Computed values

VASP (PBEsol with hybrid band edges) predicts that BP, doped with 10^18 cm⁻³ Be and 10^16 cm⁻³ O, grown at 1100 °C with anion share 1 has a log₁₀(p/cm⁻³) of 17.79, an acceptor ionization energy E_A of 0.0792 eV and a supersaturation expressed as a chemical potential difference of 1.28 eV.
r2SCAN predicts that YAgTe2 [P212121] has a ΔH_f of -1.09 eV/atom.
r2SCAN predicts that RuGe [Pm-3m] has a net spin moment of 0.00 μB/atom.
PET-MAD gives a (10-10) slab of Os3LuB2 [P6/mmm, No. 191] an energy of the N2 dissociation transition state, optimised and evaluated with a machine-learned interatomic potential of -0.75 eV, a MLIP molecular adsorption energy of N2 (MLIP-relaxed structures) of -1.63 eV and a dissociative adsorption energy of N2 with fragments on neighboring sites, relaxed and evaluated with a machine-learned potential of -2.28 eV.
r2SCAN+rVV10 gives the (331) surface of PtIn2 [Fm-3m] a work function φ of 4.39 eV.
r2SCAN predicts that CdPbF4 [P2/c, No. 13] has a net spin moment of 0.00 μB/atom.
r2SCAN gives a (1 0 0) slab of Pt4NdGe12 [Im-3, No. 204] (alt. termination) a surface energy per unit area of 1.08 J/m^2.
VASP (PBE) predicts that 4H-SiC (thickness 10 µm, doping 2e15 cm⁻³) has a V_BR of 1530 V, an electron drift velocity at breakdown of 0.888 10⁷ cm/s and an ionization threshold energy of holes of 3.27 eV.
HSE06 (33% exact exchange in cubic BN) defect energies in mass action gives beryllium-doped BAs with a dopant concentration of 10^18.85 cm⁻³, annealed at 700 °C after growth at 900 °C, an anion share of 0.5 and a hydrogen partial pressure of 10^−1 bar a log₁₀(p/cm⁻³) of 18.85 and a supersaturation expressed as a chemical potential difference of -0.0821 eV.
optB86b-vdW predicts that PtY3TeBr2 [R3m, No. 160] has a mean atomic volume of 28.0 Å3/atom.
Our DFT code (r2SCAN) gives Al-doped Ge (10^20.47 cm⁻³) grown at 900 °C (remark: in holes, at the solubility limit) a common logarithm of the doping limit per cubic centimetre of 20.84.
PBEsol predicts that a 1.15 µm Al3InAs4 film with a doping density of 1 × 10^15 cm^-3 has a formation energy with respect to the binary compounds of 8.6 meV/atom.
DD-r2SCANH with spin-orbit coupling gives V2ZnBaNa2O8 [P-3m1, No. 164] a calculated band gap of 6.65 eV.
r2SCAN+rVV10 gives Al2CdSiSe6 [C2, No. 5] a net spin moment of 0.00 μB/atom.
r2SCAN+rVV10 predicts that Pt2CsSb2 [I4/mmm, No. 139] has a calculated band gap of 0.00 eV.
r2SCAN+rVV10 gives B19 PtV a net spin moment of 0.00 μB/atom.